* HfTi7Si8 (Fmmm), +3% biaxial strain in the (100) plane: r2SCAN lattice constant a 7.166 Å, lattice constant b 8.776 Å, lattice constant c 15.59 Å, density 5.000 g/cm³, mean distance to the nearest neighbour 2.630 Å, shortest distance from Ti to its first shell of neighbours 2.594 Å